DFT results

| crystal | symmetry | system | functional | remark | result |
|---|---|---|---|---|---|
| bare Pt(111) surface | - | C atom (in C5H16NSi2; bonded to 3 H and Si; one of 5 alike) of reacted SiMe3(NHSiMe3) (split into C5H16NSi2 (on Pt) and CH3 (on Pt)), surface coverage 0.94 nm⁻² | PBEsol ΔSCF on r²SCAN+rVV10 geometries | not checked against measurements; other products may be lower | core-level C 1s binding-energy shift (relative to C bonded to 3 H and Si in gaseous SiMe3(NHSiMe3), after adding the adsorbate-free surface's work function) -0.20 eV |
| layered hexagonal (held flat) AlN with In on 16.7% of the cation sites and Gd on 16.7% of the cation sites | - | stress-free, one quasi-random Al32In8Gd8N48 cell | r²SCAN+rVV10 | - | ECN(N) 3.8; average bond length of N 2.008 angstrom |
| Ir | Fm-3m | cleavage through a sheet of Mg on Ir sites in the (111) plane, 3.91 Mg per nm² or 1 per 4 primitive cells of the plane, neutral cell, cut between atomic planes 2.22 Å apart | RPBE on rescaled r²SCAN geometries | not checked against measurements | change in work of separation per Mg solute atom vs. the undoped crystal, without surface relaxation 0.00 eV; maximum traction under rigid separation (estimated at the r2SCAN peak-traction opening) 35.1 GPa; relative change in peak traction compared with the pure crystal, estimated at the r2SCAN peak opening -6.0 % |
| argutite (germanium dioxide) | - | W_{Ge} center, charge state +2 | HSE06 hybrid DFT | - | d_W–O (4 nearest O) 1.89 angstrom; force constant k of the W–O stretch (4 nearest O atoms) 13.7 eV/Å²; 5th to 6th shortest W–O interatomic distance 1.92 angstrom; bond-stretching force constant k between W and its 5th through 6th closest O atoms 9.5 eV/Å² |
| 4H-silicon carbide | - | (F_{C} + B_{Si}) complex, 4H polytype, charge +1, spin 1/2, on the hexagonal site of Si and the quasi-cubic site of C, about C1 symmetry, nucleus: F with 2 Si at 1.83 to 1.85 Å, part of the defect, 2.57 Å from the atom with the most spin | r²SCAN on HSE06 geometries | this charge is never the stable one | atomic spin population (Voronoi partitioning) 0.104 electrons |
| adsorbate-free hexagonal-phase La₂O₃(0001) | - | ordered monolayer of the phosphonic acid C10H6F17O3P (R-PO(OH)2 → RPO3H* + H*, R = 1H,1H,2H,2H-perfluorodecyl, H* on a surface anion), surface density 2.99 molecules per nm², 2 in each cell | BEEF-vdW on rev-vdW-DF2 geometries | not checked against measurements; protons moved, so the layer isn't quite the equation's product; includes a rearrangement of the surface | ΔE_rxn per molecule (vs uncoated surface + gas, negative if favourable) -3.95 eV |
| decomposition of surface-bound Ti(CH₃)Cl₃ to surface-bound Ti(CH₂)Cl₃ and H on Al-terminated Al₃Ti(110) bearing an H precoverage of 17.1 per nm² | - | 1.4 nm² surface supercell | rev-vdW-DF2 | the search may have missed a lower arrangement of the layer; a lower path may have been missed | C–H distance in the transition state, breaking bond 1.51 angstrom; abs(ν_imag) at the TS, rigid slab 1095 cm⁻¹; Bader charge on the adsorbate in the transition state (net) -1.40 e; ZPE difference between transition state and initial state -0.16 eV |
| amorphous phase of In-Ga-Zn-O with 10:1:1 cation stoichiometry | - | In atom (bonded to 5 O; 2.64 Å from the defect) at interstitial H (charge +1; as a hydroxyl; nearest metals In at 2.6 Å, Ga at 2.7 Å, In at 2.7 Å, In at 3.3 Å and In at 3.4 Å) | LAK on r²SCAN geometries | such values missed their lab check, which had only other elements; a learned potential made the glass; includes a lasting rearrangement of the glass; the sign means little, as η is near 1 | QCC C_Q for In-115 200 MHz |
| m-zirconia | - | (Ga_{Zr} + C_{O}) complex, net charge +2, electron spin 1/2, host O site with 3 bonds to Zr averaging 2.09 Å, symmetry close to C1 | PBEsol on HSE06 geometries | - | total spin-up minus spin-down population of the C atoms 0.42 electrons; total spin-up minus spin-down population of the Ga atoms 0.03 electrons; total spin-up minus spin-down population of the O atoms 0.32 electrons; total spin-up minus spin-down population of the Zr atoms 0.23 electrons |
| clean copper (100) surface | - | ordered monolayer of the phosphonic acid C12H24F3O3P (R-PO(OH)2 → RPO3H* + ½ H2, R = 12,12,12-trifluorododecyl), surface density 3.94 molecules per nm², 1 in each cell | r²SCAN+rVV10 on rev-vdW-DF2 geometries | this kind of calculation missed its lab check; such changes were mostly too negative | work function shift relative to the uncoated surface -0.04 eV |
| pristine monoclinic HfO₂(1̄11) | - | F atom (bonded to C, and to Hf of the surface) of intact adsorbed CHF3, surface coverage 0.76 nm⁻² | PBEsol ΔSCF on r²SCAN+rVV10 geometries | its lab check passed, but had no case like this | BE(F 1s) relative to E_vac of the surface prior to adsorption (single-line experimental calibration) 693.73 eV |
| O(2×1)/W(110) (θ = 0.50 ML, threefold hollow) | - | reaction Hf(NMe2)4 → Hf(NMe2)3* + NMe2* (dissociative adsorption), surface cell area 1.13 nm² | rev-vdW-DF2//r²SCAN+rVV10 | r2SCAN+rVV10 missed its lab check on barriers; a higher saddle may lie on the way; a lower path may exist; crowded by its periodic images; the saddle covers only a later part of the step; the saddle covers only part of the step | activation energy of the reverse reaction 0.24 eV |
| wurtzite AlN(0001) film sandwiched between two Cr(111) electrodes under short-circuit boundary conditions | - | thickness 8 cation planes, bcc-Cr strained in plane to the ferroelectric, atomically sharp interfaces, monodomain | r²SCAN+rVV10 | the same calculation in HSE06 missed its lab check; an electrode reconstructed | electron Schottky barrier height with polarization pointing away from the interface 2.22 eV; Φ_n (P pointing toward the interface) 2.63 eV; p-type Schottky barrier with polarisation pointing away from the interface 2.72 eV; p-type SBH (polarization into the interface) 2.31 eV |
| V_O defect in the interface region of GeO₂ on Ge(001) | - | 0.6 Å into the amorphous GeO2 from interface 1, total charge 0, reaction: among the atoms of Ge-Ge + HCl, a step that breaks Ge-Ge and O-H and forms Ge-Cl, Ge-O, Ge-H and Ge-O | r²SCAN+rVV10 | one path at one site in one model; may include a change elsewhere in the stack; not checked against measurements | initial-state energy on the reaction path, measured from the bare neutral site and isolated HCl 0.41 eV; FS energy referenced to the separated reactants, neutral site and gas-phase HCl -1.26 eV |
| α-cristobalite SiO₂(101) with 4.9 Q³ silanols/nm² | - | Sb atom (in C6H18ClInSbSi2; bonded to 2 Si and In) of the adsorbed product of the step O-InCl2* + Sb(SiMe3)3 → O-InCl(Sb(SiMe3)2)* + SiMe3Cl (earlier: InCl3 monomer binds at O-H and loses Cl as HCl), surface coverage 0.61 nm⁻² | r²SCAN ΔSCF on r²SCAN+rVV10 geometries | not checked against measurements; the product may have lower forms; less sure, as electrons probably drifted into a level that the hole pulls down | core-level Sb 3d5/2 binding-energy shift (relative to Sb bonded to 3 Si in gaseous Sb(SiMe3)3) 0.62 eV; final-state (screening) part of the Sb 3d5/2 shift (relative to Sb bonded to 3 Si in gaseous Sb(SiMe3)3) -0.65 eV |
| silicon-I | - | (S_{Si} + N_{Si}) complex, charge 0, spin 1/2, about C3v symmetry, nucleus: Si with 4 Si at 2.36 to 2.37 Å, 5.92 Å from the atom with the most spin, mean of 6 alike | PBEsol on HSE06 geometries | the cell is far too small for this state; sensitive to the k-mesh; the isotropic part lacks core polarization | isotropic part of the ²⁹Si hyperfine tensor -15.1 MHz; anisotropic part b of the silicon-29 hyperfine interaction (where A∥ = a + 2b) -0.34 MHz |
| bromellite (beryllium oxide) | - | Er_{Be} center | DD-RSH-CAM | an unsure finite-size correction; the host's gap may be too wide; this method missed its lab check; 4f levels left out | ε(3−/5−) − E_v 10.86 eV; E_c − ε(3−/5−) 0.80 eV |
| interstitial O near the interface of amorphous ZrO2 on amorphous Al2O3 | - | 5.1 Å into the amorphous Al2O3 from interface 2, bonded to 2 O at charge +2, bonded to 3 Al at charge -2 | HSE06 hybrid DFT | one site in one model; a metastable level; the defect moves or rebonds away from this site; not converged with the cell's size; this method missed its lab check | E(-1/-2) − E_V, with E_V of amorphous ZrO₂ 1.64 eV; conduction band minimum of amorphous ZrO₂ minus the (-1/-2) charge transition level 3.42 eV; E(-1/-2) − E_V, with E_V of amorphous Al₂O₃ 1.34 eV; conduction band minimum of amorphous Al₂O₃ minus the (-1/-2) charge transition level 4.10 eV |
| a bilayer of GaSe-type GaInS2 (S-Ga-In-S from the bottom) on GaSe in AbbA CbbC stacking | - | sites lettered from the bottom, anions in capitals, strained to a common lattice | rev-vdW-DF2 with spin-orbit coupling | not checked against measurements | energy of the top of the valence band measured from the vacuum level on the upper side, at 0.14 of the distance from Γ to K -6.133 eV; contribution of layer 1 from the bottom to the valence band maximum 69 %; contribution of layer 2 from the bottom to the valence band maximum 31 %; CBM energy at the Γ point referenced to the top-surface vacuum level -4.959 eV; projected weight of the lowest-energy conduction band state on layer 1 from the bottom 16 %; projected weight of the lowest-energy conduction band state on layer 2 from the bottom 84 % |
| InGaZnO₄:Sc (R3m) at a doping concentration of 7.7×10²⁰ cm⁻³ (6.25% of Ga replaced) | - | crystal with layered Ga/Zn ordering, ordered array of neutral dopants, undoped r2SCAN cell | r2SCAN meta-GGA | not checked against measurements | average relative lattice constant change expected on relaxing the supercell 0.157 %; (c − c₀)/c₀ expected on cell optimisation 0.189 %; relative linear expansion perpendicular to c expected on cell optimization 0.141 %; linear lattice strain per unit dopant concentration 2.05 Å3; calculated shift in band-gap energy when only the dopants' lattice strain is included -0.019 eV |
| 2H-aluminum nitride | - | (Zr_{Al} + Si_{Al}) complex, ground-state configuration in each charge state | r2SCAN meta-GGA | the pair may not be bound; not checked against measurements | ε(2+/+) − E_v 3.38 eV; dε(+2/+1)/dP, referenced to the VBM 3 meV/GPa; pressure coefficient of E_C − ε(+2/+1) 39 meV/GPa |
| outward diffusion of N at the ferromagnetic Ni(111) surface | - | the most weakly bound atom of an adsorbed layer of 4.2 N atoms/nm² (2 per cell), with the others left on the surface, from its most stable site 2.15 to 4.3 Å deep to that up to 2.15 Å deep | rev-vdW-DF2 + harmonic transition-state theory | not checked against measurements | log₁₀ rate constant (s⁻¹) at 200 °C -5.1; log₁₀ rate constant (s⁻¹) at 300 °C -2.0; log₁₀ rate constant (s⁻¹) at 400 °C 0.3 |
| clean InAs(110) | - | surface In atom (bonded to 3 As, and to N of the adsorbate; level with the adsorbate-free surface's top heavy atom) beside the adsorbed product of the step SiH3(NiPr2) → SiH3* + NiPr2*, surface coverage 0.64 nm⁻² | HSE06 ΔSCF on r²SCAN+rVV10 geometries | its lab check passed, but had no case like this; its calibration, in a metal, may not carry over; the product may have lower forms | BE(In 3d5/2) relative to E_vac of the surface prior to adsorption (single-line experimental calibration) 448.74 eV |
| a bilayer of PtSSe (Se-Pt-S from the bottom) on PtSe2 in AbC BaC stacking | - | sites lettered from the bottom, anions in capitals, strained to a common lattice | optB86b-vdW | not checked against measurements | E_VBM − E_vac (top side) -6.067 eV; CB edge position vs. top vacuum level -5.349 eV |
| the aqueous cleavage of the Si-N bond of Si(OH)2F-NHSiH3 (a cluster model of silicon nitride) by OH⁻ with N(CH3)4⁺ | - | 3 further explicit waters, etchant at 1 mol/L, its parts already together, associative path | LC-ωPBE-D3(BJ)/SMD//B3LYP-D4 | this method missed its lab check; in ωB97M-V/SMD it lies below a neighboring minimum, so is no barrier from that side | G(TS3, H transfer) − G(isolated reactants) at 25 °C 0.7 kJ mol⁻¹ |
| Ge–Ge oxidation by H₂SO₅(aq) in the Ge(GeH₃)(OH)₂-GeH₃ cluster model of Ge | - | stepwise oxidation mechanism, with 3 additional explicit waters, etchant as a preformed complex at 1 M | r²SCAN-D4/SMD//B3LYP-D4 | this method missed its lab check; no saddle was found, so a constrained structure stands in for it | ΔG‡(TS1) vs. separated reactants (Ge–O formation + H transfer, 25 °C) 57.2 kJ mol⁻¹ |
| pseudomorphic Al0.25Ga0.75N on GaN(0001) | - | N atom (bonded to 1 Al at 1.91 Å and 3 Ga at 1.94 to 1.96 Å; 3.2 Å from the defect's centre; 4.1 Å into the Al0.25Ga0.75N from the interface at the N face (000-1) of GaN) at an N vacancy (charge +1; 4.1 Å into the Al0.25Ga0.75N from the interface at the N face (000-1) of GaN) in a stack | r²SCAN ΔSCF on HSE06 geometries | atoms' shifts narrowly missed their lab check; one small model of the interface; the alloy is an ordered stand-in | N 1s core-level shift relative to the same atom in the defect-free structure 0.37 eV |
| O vacancy in the vicinity of the a-SiO₂/a-Y₂O₃ interface | - | 1.3 Å from interface 1 in a-SiO₂, coordinated by 2 Si and 1 Y | TASK | one site in one model; includes a wider rearrangement of the stack; not converged with the cell's size; the same calculation in HSE06 missed its lab check | U_eff = E(q+1) + E(q−1) − 2E(q) at q = +1 -1.50 eV |
| hexagonal MoP (molybdenum phosphide) | P6̄m2, no. 187 | Y diffusion via vacancies, occupying the Mo lattice site, associated with a missing Mo atom | r2SCAN meta-GGA | this method missed its lab check; a structure wasn't relaxed in its final electronic state | activation energy of diffusion at a fixed vacancy concentration 3.79 eV |
| CdS:In (wurtzite, P63mc) with In_Cd on 6.25% of the Cd sublattice, 1.2×10²¹ cm⁻³ | - | neutral dopants in a periodic supercell, lattice constants fixed at the undoped r2SCAN+rVV10 values, without SOC | r2SCAN meta-GGA | not checked against measurements | E(lowest split CBM level, doped) − E_CBM(undoped) -0.226 eV; spectral weight of the lowest level of the split conduction band edge 91 %; change in energy on doping of the second-lowest level arising from the conduction band edge splitting 0.920 eV; spectral weight (split conduction band edge, 2nd-lowest level) 8 % |
| near-interfacial Si-site C in the SiO₂/4H-SiC(11̄00) system | - | 5.8 Å into the amorphous SiO2 from interface 1, at a site bonded to 4 O, Fermi level at the VBM of 4H-SiC, against graphite and Si | HISS | one site in one model; includes a wider rearrangement of the stack; not converged with the cell's size; not checked against measurements | formation energy, charge state 0 8.00 eV |
| ZB gallium arsenide | - | (Zn_{Ga} + N_{As}) complex, charge -1, atom: As with 3 Ga at 2.43 to 2.46 Å and 1 Zn at 2.51 Å, 2.5 Å from the defect | PBEsol ΔSCF on r²SCAN geometries | such values missed their lab check; one k-point can split like atoms by about 0.3 eV | change in arsenic 3d binding energy from its perfect-crystal value -0.48 eV |